DFT results

- monoclinic PtPd3Ge4 (Pm), strained +1.12% in shear between [100] and [010]: r²SCAN mean distance to the nearest neighbour 2.489 Å, shortest distance from Pt to its first shell of neighbours 2.484 Å, longest distance from Pt to its first shell of neighbours 3.010 Å
- tetragonal TaSbRh6 (P4/mmm), uniaxial [110] strain of -3.6%, laterally clamped: r²SCAN mean distance to the nearest neighbour 2.654 Å, shortest distance from Rh to its first shell of neighbours 2.654 Å, longest distance from Rh to its first shell of neighbours 2.775 Å
- Ba2SnAl (R3m), on the lattice of Ba2GaAl: r²SCAN mean distance to the nearest neighbour 3.050 Å, mean distance from the Sn site to its 3 nearest neighbours 2.696 Å
- trigonal VMo3S7Te (P3m1), cell parameters taken from TaMo3S7Te: r²SCAN+D3(BJ) mean distance to the nearest neighbour 2.429 Å, mean distance from the V site to its 6 nearest neighbours 2.377 Å
- NbNi2 (Immm), +2.4% shear strain between [001] and [100]: r²SCAN mean distance to the nearest neighbour 2.555 Å, shortest distance from Ni to its first shell of neighbours 2.538 Å, longest distance from Ni to its first shell of neighbours 2.755 Å
- cubic Ni2MnSb (Pm-3m), (001) in-plane biaxial strain of -3.6%, no out-of-plane cell relaxation: GGA-PBEsol mean distance to the nearest neighbour 2.471 Å, shortest distance from Ni to its first shell of neighbours 2.382 Å, longest distance from Ni to its first shell of neighbours 2.807 Å
- MnPt3Ni12 (P4/mmm), on the lattice of MnCo3Ni12: GGA-PBEsol mean distance to the nearest neighbour 2.433 Å, mean distance from the Pt site to its 12 nearest neighbours 2.475 Å
- In4Sb (P-3m1), on the lattice of In4Bi: GGA-PBEsol mean distance to the nearest neighbour 3.289 Å, mean distance from the Sb site to its 12 nearest neighbours 3.362 Å
- orthorhombic PuCo2Si2 (Fmmm), uniaxial [100] strain of +2.25%, laterally clamped: GGA-PBEsol mean distance to the nearest neighbour 2.407 Å, shortest distance from Si to its first shell of neighbours 2.266 Å, longest distance from Si to its first shell of neighbours 2.491 Å
- monoclinic La3Ru2Si3 (C2/m), cell parameters taken from La3Ru2Ge3: r²SCAN mean distance to the nearest neighbour 2.683 Å, mean distance from the Si site to its first shell of neighbours 3.126 Å
- orthorhombic MoPtGa (Cmmm), cell parameters taken from MoPtAl: r²SCAN mean distance to the nearest neighbour 2.598 Å, mean distance from the Ga site to its 12 nearest neighbours 2.788 Å
- hexagonal HgGaSSe (P6_3mc), cell parameters taken from InGaSSe: r²SCAN+D3(BJ) mean distance to the nearest neighbour 2.505 Å, mean distance from the Hg site to its 4 nearest neighbours 2.663 Å
- monoclinic ordered CaGe2Se1.5S1.5 (P2/m), cell parameters taken from Ca2Sn4Se3S3: GGA-PBEsol mean distance to the nearest neighbour 2.746 Å, mean distance from the Ge site to its 6 nearest neighbours 2.916 Å
- ZnIn2Se4, sheet, on the lattice of ZnIn2S4: GGA-PBEsol mean distance to the nearest neighbour 2.520 Å, height between the outermost atoms 10.39 Å, mean distance from the Se site to its first shell of neighbours 2.544 Å
- rhombohedral IrCo4Al2 (R3m), cell parameters taken from IrCo4Ni2: GGA-PBEsol mean distance to the nearest neighbour 2.433 Å, mean distance from the Al site to its 12 nearest neighbours 2.516 Å
- Sn2ZnCdTe4 (P3m1), +2% biaxial strain in the (0001) plane, other dimensions held: r²SCAN+rVV10 mean distance to the nearest neighbour 2.793 Å, shortest distance from Te to its first shell of neighbours 2.635 Å, longest distance from Te to its first shell of neighbours 2.966 Å
- orthorhombic GaVO4 (Cmcm), uniaxial [100] strain of +1.5%, laterally clamped: HSE06 mean distance to the nearest neighbour 1.745 Å, shortest distance from O to its first shell of neighbours 1.640 Å, longest distance from O to its first shell of neighbours 2.018 Å
- hexagonal SrPtO3 (P6_322), cell parameters taken from CaPtO3: HSE06 mean distance to the nearest neighbour 2.078 Å, mean distance from the Sr site to its 6 nearest neighbours 2.417 Å
- tetragonal La2YO2 (I4/mmm), uniaxial [100] strain of +3.6%, laterally clamped: r²SCAN mean distance to the nearest neighbour 2.700 Å, shortest distance from Y to its first shell of neighbours 4.052 Å, longest distance from Y to its first shell of neighbours 4.401 Å
- triclinic C12H12N2Te2 (P-1), uniaxial [001] strain of +2.4%, laterally clamped: r²SCAN+D3(BJ) mean distance to the nearest neighbour 1.218 Å, shortest distance from H to its first shell of neighbours 1.082 Å, longest distance from H to its first shell of neighbours 1.095 Å
- orthorhombic La3Rh4Ge4 (Immm), (001) in-plane biaxial strain of +3%, no out-of-plane cell relaxation: r²SCAN mean distance to the nearest neighbour 2.714 Å, shortest distance from Ge to its first shell of neighbours 2.503 Å, longest distance from Ge to its first shell of neighbours 2.566 Å
- orthorhombic Zr3GaN (Cmcm), uniaxial [001] strain of +2%, laterally clamped: r²SCAN mean distance to the nearest neighbour 2.395 Å, shortest distance from Ga to its first shell of neighbours 2.831 Å, longest distance from Ga to its first shell of neighbours 3.005 Å
- tetragonal Rb3RhO4 (I4/mmm), uniaxial [100] strain of -3%, laterally clamped: r²SCAN mean distance to the nearest neighbour 2.227 Å, shortest distance from O to its first shell of neighbours 1.848 Å, longest distance from O to its first shell of neighbours 1.848 Å
- triclinic CuGe2O5 (P-1), cell parameters taken from CdGe2O5: r²SCAN mean distance to the nearest neighbour 1.823 Å, mean distance from the Cu site to its 8 nearest neighbours 2.469 Å
- rhombohedral Al3B4N6As (R3m), (0001) in-plane biaxial strain of +1.6%, no out-of-plane cell relaxation: r²SCAN mean distance to the nearest neighbour 1.668 Å, shortest distance from As to its first shell of neighbours 1.954 Å
- Pb2Mg2SSe3 (P3m1), on the lattice of Pb2Cd2SSe3: HSE06 mean distance to the nearest neighbour 2.684 Å, mean distance from the Mg site to its 4 nearest neighbours 2.607 Å
- Mg2Pb3Se3S2 (Imm2), +1.5% uniaxial strain along [100], other dimensions held: HSE06 mean distance to the nearest neighbour 2.790 Å, shortest distance from Pb to its first shell of neighbours 2.849 Å, longest distance from Pb to its first shell of neighbours 3.239 Å
- orthorhombic ordered PbS0.25Se0.25Te0.5 (Imma), strained +3% in shear between [010] and [001]: r²SCAN mean distance to the nearest neighbour 3.097 Å, shortest distance from S to its first shell of neighbours 3.040 Å, longest distance from S to its first shell of neighbours 3.053 Å
- orthorhombic Cs3Na6SbAs2O12 (I222), strained +4.5% in shear between [010] and [001]: r²SCAN mean distance to the nearest neighbour 2.056 Å, shortest distance from As to its first shell of neighbours 1.709 Å, longest distance from As to its first shell of neighbours 1.714 Å
- tetragonal CoPtRu2Al4 (P4mm), cell parameters taken from CoPtNi2Al4: GGA-PBEsol mean distance to the nearest neighbour 2.483 Å, mean distance from the Ru site to its 8 nearest neighbours 2.512 Å
- hexagonal NbSe (P-6m2), cell parameters taken from NbS: r²SCAN mean distance to the nearest neighbour 2.524 Å, mean distance from the Se site to its 6 nearest neighbours 2.524 Å
- cubic Cr3Sn (Pm-3n), cell parameters taken from Cr3Al: r²SCAN mean distance to the nearest neighbour 2.343 Å, mean distance from the Sn site to its 12 nearest neighbours 2.544 Å